Calculations on the (111) surface of double perovskite Cs2BiCuCl6 (space group Fm-3m) with r2SCAN+rVV10 (remark: may be polar) yield a γ_surf of 0.35 J/m².
With r2SCAN, we obtain for a (001)-oriented surface of FeGeNb (space group P-62m, hexagonal) a γ_surf of 2.27 J/m².
Calculations on a (001)-oriented surface of B8NbP8Si15 (space group C2, monoclinic) with r2SCAN (remark: may be polar) yield a γ_surf of 1.63 J/m².
Calculations on a (321)-oriented surface of Th3P4-type La3Te4 with r2SCAN yield a γ_surf of 0.53 J/m².
Calculations on a (10-10)-oriented surface of Cu18O36RhSc17 (space group P-3m1, trigonal) with r2SCAN yield a γ_surf of 0.91 J/m².
Calculations on a (12-32)-oriented surface of SnTe (space group R3m, rhombohedral) with r2SCAN yield a γ_surf of 0.25 J/m².
With r2SCAN, we obtain for a (021)-oriented surface of ordered La3In0.875Al0.125O6 (space group Cm, monoclinic) a γ_surf of 0.81 J/m².
Calculations on the (010) surface of Ti4GeSi7 (space group I212121) with r2SCAN yield a γ_surf of 1.94 J/m².
With r2SCAN, we obtain for a (112)-oriented surface of Co2GaHo2 (space group Immm, orthorhombic) a γ_surf of 1.35 J/m².
With r2SCAN, we obtain for a (221)-oriented surface of C3N2Zr8 (space group C2/m, monoclinic) a γ_surf of 1.80 J/m².
With r2SCAN, we obtain for the (211) surface of MgBe15Sn16P32 (space group P-4) (remark: may be polar) a γ_surf of 1.04 J/m².
Calculations on a (10-10)-oriented surface of Au4YZn6 (space group P-6m2, hexagonal) with r2SCAN yield a γ_surf of 1.05 J/m².
With r2SCAN, we obtain for a (0001)-oriented surface of Al4PdSi (space group R-3m, rhombohedral) a γ_surf of 1.30 J/m².
Calculations on a (21-34)-oriented surface of Mg3O6W (space group R-3, rhombohedral) with r2SCAN yield a γ_surf of 1.28 J/m².
With r2SCAN, we obtain for a (110)-oriented surface of BiInO4 (space group P2/c, monoclinic) a γ_surf of 0.97 J/m².
With r2SCAN, we obtain for a (111)-oriented surface of BaF6Mg2 (space group Pnma, orthorhombic) a γ_surf of 0.71 J/m².
Calculations on a (301)-oriented surface of Na2S4SnZn (space group I-4, tetragonal) with r2SCAN yield a γ_surf of 0.44 J/m².
Calculations on a (11-26)-oriented surface of Fe8Hf3Mn (space group R3m, rhombohedral) with r2SCAN yield a γ_surf of 2.50 J/m².
With r2SCAN, we obtain for a (111)-oriented surface of CuS2Sm (space group P21/c, monoclinic) a γ_surf of 0.68 J/m².
Calculations on the (210) surface of AlF3 (space group Pm-3m) with r2SCAN yield a γ_surf of 0.98 J/m².
With r2SCAN, we obtain for the (10-11) surface of Sc2Co3Ir (space group P63/mmc) a γ_surf of 2.25 J/m².
Calculations on a (1-11)-oriented surface of Mg3Al4Hf(HPO4)4(PO4)4·8H2O (space group P1, triclinic) with r2SCAN yield a γ_surf of 0.49 J/m².
With r2SCAN, we obtain for a (103)-oriented surface of MoSi2-type HfPd2 a γ_surf of 1.90 J/m².
With r2SCAN, we obtain for a (51-1)-oriented surface of B16InW15 (space group C2, monoclinic) a γ_surf of 2.08 J/m².